Computed values

| formula | symmetry | case | theory | remark | result |
|---|---|---|---|---|---|
| amorphous Si$_3$N$_4$ with areal densities of 4.3 × 10¹⁴ NH$_2$/cm² and 4.3 × 10¹⁴ NH/cm² | - | C atom (in a molecule with no bond to the surface; bonded to H, O and 2 C) of intact adsorbed iPrOH, θ = 0.86 nm⁻² | r2SCAN+rVV10 | one small patch, and a learned potential made the glass; the surface is metastable, as it has a lower form | d_C-H 1.10 angstrom; d_C-O 1.43 angstrom; C-C bond distance 1.52 angstrom; z coordinate relative to the highest non-hydrogen atom of the slab without adsorbate 1.1 angstrom |
| gas-phase dissociative ionization e⁻ + MgCp(OSiMe3) → MgCp⁺ + OSiMe3 + 2 e⁻ | - | - | PBE0-D3(BJ)//ωB97X-D3(BJ) | not checked against measurements | thermodynamic threshold energy at 0 K 11.37 eV |
| cation-codoped polar orthorhombic HfO$_2$ containing Y (12.5% of cation sites) and W (6.25% of cation sites) | - | fully relaxed, single Hf$_{26}$Y$_4$W$_2$O$_{64}$ SQS | r2SCAN+rVV10 | - | ECN of Y 6.7; mean bond distance of Y to its bonded neighbours 2.261 angstrom; ECN of Hf 6.6; mean bond distance of Hf to its bonded neighbours 2.129 angstrom; ECN of W 5.6; mean bond distance of W to its bonded neighbours 1.935 angstrom |
| HfO$_2$ (polar orthorhombic Pca2₁) doped with Ba on 6.25% of the cation sublattice and charge-balanced by vacancies on 3.12% of O sites | - | epitaxially strained to the (111) plane of the polar phase at -2% biaxial strain, in its own lowest-energy orientation, single Hf$_{30}$Ba$_2$O$_{62}$ SQS | DFT-LDA | not checked against measurements | shortest axis of the pseudocubic unit cell 4.931 angstrom; intermediate axis length of the pseudocubic unit cell 5.015 angstrom; largest of the three pseudocubic cell lengths 5.187 angstrom |
| Al$_{0.75}$Sc$_{0.25}$N in the flat-layer P6_3/mmc-type hexagonal structure (planarity imposed), cation sites 6.25% occupied by Hf and 2.08% vacant for charge neutrality | - | film constrained in plane to the (0001) net of the wurtzite phase, equibiaxial strain -3%, alloy modeled by one Al$_{32}$Sc$_{12}$Hf$_3$N$_{48}$ SQS | r2SCAN meta-GGA | not checked against measurements | cell parameter a 3.178 angstrom; unit-cell parameter c 4.740 angstrom |
| α-AlF3(11-20) | - | ligand transfer F* + AlCl(CH3)2 → Cl* + AlF(CH3)2, which hands Cl to a top Al atom (originally bonded to 5 F), 1.39 nm² cell | rev-vdW-DF2//r2SCAN+rVV10 | r2SCAN+rVV10 missed its lab check on barriers; a higher saddle may lie on the way; a lower path may exist | intrinsic barrier from the adsorbed state 0.20 eV; ΔE$_{TS}$ (relative to the separated reactants) -1.52 eV; reverse reaction barrier with the products still adsorbed 0.22 eV |
| a free-standing (010) film of 6 cation layers cut from non-polar orthorhombic (Pbcn) ZrO2 | - | indexed on a 5.0 × 5.6 × 5.2 Å cell, with 1 H2O taken up on each face per 26 Å² cell | HSE06 on r2SCAN+rVV10 geometries | not checked against measurements; the Pbcn crystal isn't quite a minimum; it may have no barrier to the lower form; sensitive to the arrangement of H; only metastable; the k-mesh can miss a band edge | χ (bulk CBM, two-surface average) 2.12 eV |
| wurtzite Zn$_{0.67}$Mg$_{0.33}$O with 8.33% of the anions replaced by Se | - | stress-free, single Zn$_{32}$Mg$_{16}$O$_{44}$Se$_4$ special quasirandom structure, collective polarization reversal through the hexagonal-BN-like intermediate | r2SCAN+rVV10 | - | average relative displacement of anions and cations on polarization reversal 1.233 angstrom; path-averaged dynamical charge of the anion -1.98 e |
| near-interface H interstitial at coherently strained In$_{0.5}$Ga$_{0.5}$As on InP(001) | - | distance 7.0 Å into InP from interface 1, bonding: 1 P at q = +1, 1 In at q = -1 | r2SCAN meta-GGA | one site in one model; one charge is only metastable; its depth differs with its charge; the same calculation in HSE06 missed its lab check | E$_t$ − E$_v$ (+1/0), In$_{0.5}$Ga$_{0.5}$As 0.88 eV; E$_t$ − E$_v$ (+1/-1), In$_{0.5}$Ga$_{0.5}$As 0.59 eV; E$_t$ − E$_v$ (0/-1), In$_{0.5}$Ga$_{0.5}$As 0.30 eV |
| beta-Ga2O3 | C2/m | F on O's site next to a vacancy of Ga, on the Ga site with 4 O neighbours at a mean 1.84 Å and the O site with 3 Ga neighbours at a mean 1.91 Å, net spin 3 μB at charge +1 and 2 μB at charge 0, in a metastable form at charge +1 | HISS | such values missed their lab check | 0 K emission peak width (FWHM) for capture of a CBM electron by the +1 charge state 0.54 eV |
| InGaZnO$_4$ in a low-density amorphous state at 5.24 g/cm³ | - | Zn atom (neighbours O at 1.92, 1.92 and 1.96 Å; nearest metal Ga at 2.66 Å; 2.22 Å from the defect) at an O vacancy holding one H (charge 0; as H on metal; the missing O was bonded to 2 In and 2 Zn; nearest metals In at 2.0 Å, Zn at 2.2 Å, Zn at 2.2 Å, In at 2.2 Å and Ga at 2.7 Å) | LAK on r2SCAN geometries | not checked against measurements; a learned potential made the glass; it may ionize in a larger cell; the isotropic part lacks core polarization; this form is never the stable one in HSE06 | ⁶⁷Zn Fermi contact coupling constant 150 MHz; ⁶⁷Zn hyperfine coupling A$_{xx}$ (smallest-magnitude principal value) 135 MHz; principal ⁶⁷Zn hyperfine coupling constant of intermediate magnitude 147 MHz; ⁶⁷Zn HFC tensor principal value of greatest magnitude 168 MHz |
| yttrium aluminum garnet (Y$_3$Al$_5$O$_{12}$) | - | substitutional magnesium impurity at the yttrium site (Mg$_{Y}$) | DD-RSH-CAM | this charge state isn't settled | nearest-neighbour distance d$_{NN}$ of Mg (neighbour: O), charge +3 1.96 angstrom; displacement of Mg from the lattice site in charge state +3 0.67 angstrom |
| gas-phase ligand exchange between TaH$_2$I$_3$ and SiH$_4$ to form TaH$_3$I$_2$ and SiH$_3$I | - | - | PW6B95-D3(BJ)//ωB97X-D3(BJ) | not checked against measurements; the saddle lies below the separated products | ΔH‡ (298 K, singlet path, vs. separated reactants) 67.9 kJ mol⁻¹ |
| wurtzite-phase AlN(0001) layer between two nickel (001) contacts held at the same potential | - | ferroelectric: 8 cation layers, single domain, electrodes: FCC Ni strained to the ferroelectric, interfaces: abrupt | LDA on r2SCAN+rVV10 geometries | not checked against measurements; the electrode is strained by up to 5.8% | out-of-plane electric field in the film (negative when opposite to the polarization) 0.5 MV/cm |
| C_P-doped InAlP$_2$ (P-4m2) at 6.25% site fraction, 1.4×10²¹ C/cm³ | - | ordered alloy, periodically repeated neutral dopants, lattice constants fixed at the undoped r2SCAN values, no SOC | HSE06 on r2SCAN geometries | not checked against measurements | ΔE$_V$ on doping (host-core aligned) 0.147 eV; VBM spectral weight 98 %; atom-projected weight of C at the valence band edge E$_V$ 4.5 %; ΔE$_C$ on doping (host-core aligned) 0.087 eV; unfolded spectral weight of the conduction band minimum 99 %; C share of the CB edge 1.9 % |
| In-Ga-O in the amorphous phase (In:Ga at. ratio 3:1) | - | O atom (bonded to 4 In; 3.62 Å from the defect) at an O vacancy holding one H (charge -1; as H on metal; the missing O was bonded to 4 In; nearest metals In at 1.7 Å, In at 2.3 Å, In at 2.4 Å, In at 2.7 Å and In at 3.2 Å) | LAK on r2SCAN geometries | such values missed their lab check; a learned potential made the glass; it may ionize in a larger cell; metals trap two of the electrons, and in HSE06 such forms are almost never as stable as charge +1 | ¹⁷O quadrupole coupling constant (C_Q) 2.56 MHz |
| the reaction Ru(cymene)(chd)* → Ru(cymene)* + chd* on Ru(10-15) precovered with 5.9 NH per nm² | - | 1.69 nm² cell, chd: 1,3-cyclohexadiene, cymene: p-cymene | harmonic transition-state theory on optB88-vdW//rev-vdW-DF2 | the same calculation in rev-vdW-DF2 missed its lab check on clean surfaces' barriers; the layer rearranges into a higher form than its reference, and a lower one may exist; the search may have missed a lower arrangement of the layer; may be too fast, as any rise to the separated fragments isn't counted | decadic logarithm of the reactive sticking coefficient at 300 °C in the absence of blocking by the layer 0.0 |
| adsorbate-free W$_2$N(001) (tetragonal, β-Mo$_2$N prototype) | - | ordered monolayer of the carboxylic acid C9H18O2 (R-COOH → RCOO* + ½ H2, R = octyl) | BEEF-vdW on rev-vdW-DF2 geometries | this kind of calculation missed its lab check | most favorable packing density by energy per molecule (3.64 or 5.46) 3.64 molecules/nm² |
| amorphous In-Zn oxide (In:Zn = 2:1) | - | In atom (bonded to 6 O; 3.02 Å from the defect) at interstitial H (charge +1; as a hydroxyl; nearest metals In at 2.6 Å, In at 2.7 Å, In at 2.8 Å, In at 2.9 Å and In at 3.0 Å) | HSE06 on r2SCAN geometries | such values missed their lab check, which had only other elements; a learned potential made the glass | ¹¹⁵In nuclear quadrupole coupling constant (C_Q) 135 MHz |
| chlorine-assisted abstraction NH$_3$* + Cl* → NH$_2$* + HCl* on Mo(321) precovered with 7.2 Cl per nm² | - | lateral cell area: 1.11 nm² | rev-vdW-DF2 | this method missed its lab check on clean surfaces' barriers; the barrier may be too high, as the path starts above the reactants' lowest state; the layer rearranges into a higher form than its reference, and a lower one may exist; it binds differently on the clean surface | E$_{TS}$(covered) − E$_{TS}$(clean), both relative to the gas phase 0.50 eV |
| H-terminated Si(111) (one H per surface Si atom) | - | etch step (*Si)2SiI2 → the surface without it + SiI2(g) (SiI2 leaving; once the site has reacted with 1 HI), 1.15 nm² slab model | HSE06-D3(BJ)//r2SCAN+rVV10 | its k-points omit Γ, so the gap may be too wide; the saddle may be that of another motion | calculated thin-slab bandgap (transition state, surface states included) 1.06 eV |
| Ga dangling bond with As_3 back-bonding and an added F, near the HfO$_2$-on-GaAs(110) interface | - | 0.9 Å into the GaAs from interface 1, its upper (110) face against HfO$_2$ | HISS | one site in one model; shallow levels aren't counted; a lower structure may be missing; the passivant also bonds to other atoms | q (E$_{VBM}$ ≤ E$_F$ ≤ E$_{CBM}$, GaAs) 0.00 e |
| cubic Y$_2$O$_3$ | Ia-3 | substitutional fluorine impurity at the oxygen site complexed with a substitutional zirconium impurity at the yttrium site (F$_{O}$–Zr$_{Y}$), charge -1, spin 1/2, on the Y site with 6 O at a mean 2.28 Å, about C1 symmetry, nucleus: Zr with 5 O at 2.07 to 2.44 Å, part of the defect, 3.94 Å from the atom with the most spin | r2SCAN on HSE06 geometries | not checked against measurements | quadrupole interaction constant eQV_zz/h for zirconium-91 -76.6 MHz |
| h-BN | - | substitutional carbon impurity at the boron site complexed with a substitutional carbon impurity at the boron site (C$_{B}$–C$_{B}$), at the measured lattice, charge +1, spin 1/2, about C2v symmetry, nucleus: C with 3 N at 1.39 Å, part of the defect and with the most spin, mean of 2 alike | DD-PBE0 on HSE06 geometries | - | ¹³C Fermi contact term a 49.8 MHz; ¹³C anisotropic hyperfine parameter b (A∥ = a + 2b) 40.5 MHz; Voronoi spin population of the atom 0.328 electrons |